At the DFT (r2SCAN) level, intermetallic Ir5PtBe4 [P4/mmm, #123] shows a formation energy from the elements of -0.5 eV atom⁻¹. At the DFT (r2SCAN) level, intermetallic Mg6PdPt [P-6m2, #187] shows a formation energy from the elements of -0.5 eV atom⁻¹. According to DFT (r2SCAN), BiB3O6 [P2/c, #13] has a formation energy from the elements of -2.2 eV atom⁻¹. At the DFT (r2SCAN) level, cotunnite HfO2 [Pnma] shows a formation energy from the elements of -3.7 eV atom⁻¹. In the lab, HfO2 (monoclinic, P21/c) shows a formation enthalpy of -1144.7 kJ/mol, or -3.9547 eV/atom (298 K). At the DFT (r2SCAN) level, SrNF [C2/m, #12] shows a formation energy from the elements of -2.4 eV atom⁻¹. According to DFT (r2SCAN), La4O4Se3 [Amm2, #38] has a formation energy from the elements of -3.1 eV atom⁻¹. According to DFT (r2SCAN), Sr2Sb2O2Se3 [C2/m, #12] has a formation energy from the elements of -1.7 eV atom⁻¹. At the DFT (r2SCAN) level, intermetallic PdBe4Cd [F-43m, #216] shows a formation energy from the elements of -0.2 eV atom⁻¹. According to DFT (r2SCAN), anatase (TiO2) has a formation energy from the elements of -3.3 eV atom⁻¹. Measurements on it find a formation enthalpy of -939.7 kJ/mol, or -3.246 eV/atom (anatase, 298 K). According to r2SCAN+rVV10, Lu2CI2 [R-3m, #166] has a formation energy from the elements of -1.2 eV atom⁻¹. According to DFT (r2SCAN), Na3HSe2 [R3c, #161] has a formation energy from the elements of -1.0 eV atom⁻¹. According to DFT (PBEsol), Sr9In5 [P4/mmm] has a formation energy from the elements of -0.3 eV atom⁻¹. At the DFT (r2SCAN) level, intermetallic PbSnBi2 [R-3m, #166] shows a formation energy from the elements of 0.1 eV atom⁻¹. According to r2SCAN+D4, La2O2(SO4) [I-42m] has a formation energy from the elements of -2.9 eV atom⁻¹. At the DFT (r2SCAN) level, the lithium phosphide Li3P2 [I4/mmm, #139] shows a formation energy from the elements of -0.6 eV atom⁻¹. According to DFT (r2SCAN), Li2SnTeO6 [R3, #146] has a formation energy from the elements of -1.7 eV atom⁻¹.